Calculated properties

WReO6 in P4/mmm, neutral W-on-Re antisite, 32-atom cell by PW91 -> density of states within about 0.4 eV of the Fermi level 0.135 states/eV per atom